Calculated properties

1. fluorinated m-HfO2(-111) with 18.3 F/nm², ligand transfer F* + Al(CH3)3 → CH3* + AlF(CH3)2, which hands CH3 to a top Hf atom (originally bonded to 5 F and 3 O; already with 2 CH3 in place of as many F), 1.31 nm² cell: HSE06-D3(BJ)//r2SCAN+rVV10 (remark: not checked against measurements; the starting surface has a lower form; the surface is metastable, as it has a lower form) E_ads before reaction (negative = bound) -0.91 eV
2. H-terminated Ge(111) (one H per surface Ge atom), etch step (*Ge)SiH2F + HCl(g) → *GeH + SiH2ClF(g) (HCl breaking the last Si-Ge back bond), 1.25 nm² cell: RPBE//r2SCAN+rVV10 (remark: not checked against measurements) adsorption energy E_ads before reaction (negative = exothermic) 0.04 eV, reaction energy from separated reactants to separated products -0.78 eV, energy of reaction from infinitely separated reactants to surface-bound products prior to desorption -0.69 eV, desorption energy of the gas-phase product -0.09 eV
3. amorphous SiO2 with a surface OH density of 4.1 nm⁻², etch step (*O)2SiF2 + H(g) → (*O)SiHF2 + *O• (H• breaking the Si-O back bond, from the Si side; once the site has reacted with 1 HF), at a site with one Si that starts bonded to F at 1.57, F at 1.58, O at 1.60 and O at 1.61 Å, whose 1.61 Å bond breaks, 1.45 nm² cell: HSE06-D3(BJ)//r2SCAN+rVV10 with a ωB97M-V cluster correction (remark: not checked against measurements; one patch of a glass that a learned potential made; one site of one small amorphous model; the surface is metastable, as it has a lower form) adsorption energy E_ads before reaction (negative = exothermic) -0.03 eV
4. clean MgO(100) surface, ligand transfer O* + NbCl5 → O-NbCl4* + Cl*, which hands Cl to a top Mg atom (originally bonded to 5 O), 1.41 nm² cell: RPBE//r2SCAN+rVV10 (remark: not checked against measurements) E_ads before reaction (negative = bound) -1.01 eV